Al2MgSe4 (Pm, #6) by r²SCAN+rVV10 → shear modulus G 19 GPa, E-modulus 50 GPa